Computed values

Crystal & Symmetry & System & Theory & Remark & Result \\
\hline
Ca2Mg6Y & P6/mmm & neutral Mg monovacancy, 27-atom cell & OFR2 & - & density of states within about 0.4 eV of the Fermi energy 0.847 states/eV per atom \\
BaPtCu & P-6m2 & Au substitutional on Pt, 1 in 8 & OFR2 & - & density of states within about 0.4 eV of the Fermi energy 0.412 states/eV per atom \\
CsRbCd2Sb2 & P4mm & Li substituting for Cd, 1 in 8 & DFT (PBEsol) & - & density of states within about 0.4 eV of the Fermi energy 0.254 states/eV per atom \\
TiSnSSe3 & - & neutral Se monovacancy (site 5 of 6) in a sheet, 36-atom cell & r2SCAN meta-GGA & - & density of states within about 0.4 eV of the Fermi energy 0.195 states/eV per atom \\
211 MAX phase Ta2AlC & - & Sb substitutional on Al, 1 in 8 & r2SCAN meta-GGA & - & density of states within about 0.4 eV of the Fermi energy 0.357 states/eV per atom \\
LaHf2Pd9 & P4/mmm & Pt substitutional on Pd (site 1 of 4), 1 in 18 & r²SCAN+SOC & - & density of states within about 0.4 eV of the Fermi energy 0.129 states/eV per atom \\
PtPd5Cu6 & C2/m & Au substitutional on Cu (next to 6 Pd and 2 Pt), 1 in 18 & HSE06 hybrid DFT & - & density of states within about 0.4 eV of the Fermi energy 0.512 states/eV per atom \\
Nb4W2RuCu & R-3m & neutral W monovacancy, 32-atom cell & BEEF-vdW & - & density of states within about 0.4 eV of the Fermi energy 0.661 states/eV per atom \\
Sn5Ge4Si & Cm & neutral antisite Si on the Sn sublattice (site 4 of 5), 30-atom cell & r²SCAN+SOC & - & density of states within about 0.4 eV of the Fermi energy 0.060 states/eV per atom \\
Fe2Si3 & P-3m1 & Ru substitutional on Fe, 1 in 18 & r2SCAN meta-GGA & - & density of states within about 0.4 eV of the Fermi energy 0.580 states/eV per atom \\
Y2Cu3Zn4Al & P-4m2 & Pb substituting for Al, 1 in 4 & HSE06 hybrid DFT & - & density of states within about 0.4 eV of the Fermi energy 0.444 states/eV per atom \\
Sn2GeSi11 & P1 & As substitutional on Sn (next to 2 Si and 2 Sn), 1 in 4 & HSE06 hybrid DFT & - & density of states within about 0.4 eV of the Fermi energy 0.169 states/eV per atom \\
ScHf5N6 & C2/m & neutral N vacancy (site 2 of 2), 36-atom cell & DFT (PBEsol) & - & density of states within about 0.4 eV of the Fermi energy 0.294 states/eV per atom \\
Pt3NiCuAl3 & R3 & - & DFT-LDA & - & density of states within about 0.4 eV of the Fermi energy 0.424 states/eV per atom \\
VMo4GeSi2 & C2/c & - & r²SCAN+SOC & - & density of states within about 0.4 eV of the Fermi energy 0.552 states/eV per atom \\
Mo3Co2PtAl2 & Pm & neutral antisite Al on the Pt sublattice, 32-atom cell & r2SCAN meta-GGA & doubtful: the cell isn't fully relaxed & density of states within about 0.4 eV of the Fermi energy 0.705 states/eV per atom; spin polarisation in the vicinity of the Fermi level -18.89 %; total magnetic moment per cell 14.43 μ_B; largest local spin magnetic moment μ_spin 1.879 μ_B \\
Au3Cu5 & Cmmm & - & DFT (PBEsol) & - & density of states within about 0.4 eV of the Fermi energy 0.277 states/eV per atom \\
Ca2LaIn9 & P4/mmm & Hg substitutional on In (site 4 of 4), 1 in 18 & r²SCAN+SOC & - & density of states within about 0.4 eV of the Fermi energy 0.472 states/eV per atom \\
Hf2CoAl8 & Cmmm & - & DFT (PBEsol) & - & density of states within about 0.4 eV of the Fermi energy 0.374 states/eV per atom \\
MgScRh4 & F-43m & neutral interstitial H, 24-atom cell & v2-sregTM & - & density of states within about 0.4 eV of the Fermi energy 0.740 states/eV per atom \\
TiAl2 & I4_1/amd & Nb substitutional on Al (next to 8 Al and 4 Ti), 1 in 16 & r2SCAN meta-GGA & - & density of states within about 0.4 eV of the Fermi energy 0.475 states/eV per atom \\
CaLa2Cu2Al7 & C2/m & neutral Ca-on-La antisite, 36-atom cell & HISS & - & density of states within about 0.4 eV of the Fermi energy 0.326 states/eV per atom \\
Nb4Co3RuAl2 & C2 & - & HSE06 hybrid DFT & - & density of states within about 0.4 eV of the Fermi energy 0.550 states/eV per atom \\
TaNbSi3C5 & P3m1 & W substituting for Ta, 1 in 4 & DFT (PBEsol) & - & density of states within about 0.4 eV of the Fermi energy 0.353 states/eV per atom \\